* tetragonal SrZn2Ge2(103) slab [I4/mmm, No. 139]: r2SCAN meta-GGA electron work function 3.9 eV
* monoclinic RuPSe(100) slab [P2_1/c, No. 14]: r2SCAN meta-GGA electron work function 4.9 eV
* tetragonal Hf2PdSb3(111) slab [P-4m2, No. 115]: DFT (PBEsol) electron work function 4.4 eV
* CuScAs2O7 [C2], (001) surface: r2SCAN meta-GGA electron work function 7.0 eV
* HfRe [Pm-3m], (111) surface: r2SCAN meta-GGA electron work function 4.0 eV
* orthorhombic SrMg4Ni(100) slab [Pmma, No. 51], spin-paired calculation: r2SCAN meta-GGA electron work function 3.3 eV
* tetragonal Sc4GaS3(100) slab [I4/mmm, No. 139]: r2SCAN meta-GGA electron work function 3.5 eV
* cubic Fe2MoAl(331) slab [Fm-3m, No. 225]: r2SCAN meta-GGA electron work function 4.4 eV